Simulation summary

Σ5 twist (100) grain boundary in Co, second form, with S in hole 1 and S in hole 2 and B for its roomy atom
functional: PET-OMATPES (a learned potential)
segregation energy per defect: -1.66 eV
boundary energy: -0.967 J/m²
excess volume: 1.10 Å